{"compound": "LaInO3", "space_group": "P21/m", "system": "(010) surface, 4.1 Å film", "method": "DFT-HSE06", "theoretical band gap [eV]": 4.09}
{"compound": "LaV₂Si₂C", "space_group": "P4/mmm", "system": "Al on the Si site, on 1 of 8 sublattice sites", "method": "DFT-PBEsol", "DOS within ~0.4 eV of EF [states/eV per atom]": 0.634}
{"compound": "Bi2Ti2O7", "space_group": "C2/m", "system": "(110) surface, 16.7 Å film", "method": "DFT-r2SCAN", "γ_surf [J m-2]": 0.54}
{"compound": "MnCo5Ga6", "space_group": "Immm", "system": "(001) surface, 12.0 Å film", "method": "DFT-r2SCAN", "DOS within ~0.2 eV of EF [states/eV per atom]": 0.389, "spin polarization near the Fermi level [%]": 0.42, "highest spin moment of any atom [μ_B]": 3.517}